First-principles data

C10H10F6BrN2P in C2/m
functional: HSE06+D3
⟨d⟩ from the Br site to its 2 NNs: 2.079 angstrom